Computed values

Ca2Ni3PdSb4 in P-4m2; r2SCAN; theoretical band gap: 0.0 eV
AlSBr in C2/m; HSE06; theoretical band gap: 4.3 eV
Na3Sr2US6 in C2/m; HSE06; theoretical band gap: 2.9 eV
Tm2CrS4 in Pca21; r2SCAN (remark: 4f levels left out); theoretical band gap: 0.3 eV
Mg4Sc3Si8O24 in P2; HSE06; theoretical band gap: 0.0 eV
RbLiNpO3 in Cmcm; HSE06; theoretical band gap: 2.9 eV
MnTaTe4 in P2/m; HSE06; theoretical band gap: 0.0 eV
C12H12AgK5N2O22S4 in P-1; HSE06; theoretical band gap: 2.9 eV
BaGaThN3 in P21/m; HSE06; theoretical band gap: 2.2 eV
VIr in Cmcm; r2SCAN; theoretical band gap: 0.0 eV
mixed-valence perovskite CsAuBr3; HSE06; theoretical band gap: 0.7 eV; vs experiment: band gap 1.6 eV
Ag2MnSnS4 in I-4; r2SCAN; theoretical band gap: 1.1 eV; vs experiment: Ag2MnSnS4 (monoclinic): band gap 2.0 eV
FeRh2Cu in P4/mmm; r2SCAN; theoretical band gap: 0.0 eV
Tl2Au2ThTe4 in C2/m; HSE06; theoretical band gap: 0.9 eV
Sr2YWO6 in P21/c; HSE06; theoretical band gap: 1.1 eV
Y3Mg3RhIrCu in P-6; r2SCAN; theoretical band gap: 0.0 eV
tetragonal PbTiO3 in P4mm; GW (G0W0 from r2SCAN); theoretical band gap: 3.5 eV
PbZn2Br6 in C2/c; r2SCAN+rVV10; theoretical band gap: 3.4 eV
cubic perovskite RbPbCl3 in Pm-3m; HSE06; theoretical band gap: 2.6 eV
K3Tm2SbTe6 in C2/m; HSE06 (remark: 4f levels left out); theoretical band gap: 2.5 eV
Ba2AuGaP in P21/m; r2SCAN+rVV10; theoretical band gap: 0.0 eV
RbCrMo2O8 in P-3m1; HSE06; theoretical band gap: 4.2 eV
YbHf(PO4)2 in C2/m; HSE06; theoretical band gap: 2.0 eV
Y2Rh3GaGe4 in P-4m2; r2SCAN; theoretical band gap: 0.0 eV
MgSc6Te8 in Fm-3m; HSE06; theoretical band gap: 0.0 eV
RbErTe4 in P4/nbm; HSE06 (remark: 4f levels left out); theoretical band gap: 0.6 eV
hexagonal LuH3; HSE06; theoretical band gap: 0.0 eV
Rb2KEuF6 in P21/c; HSE06; theoretical band gap: 5.3 eV
NbCuZn in I4mm; r2SCAN; theoretical band gap: 0.0 eV
Mn3(AsO4)2 in P21/c; HSE06; theoretical band gap: 3.2 eV
AgTeSe2 in Pmn21; HSE06; theoretical band gap: 0.0 eV
FrYbCuS3 in Cmcm; HSE06; theoretical band gap: 0.7 eV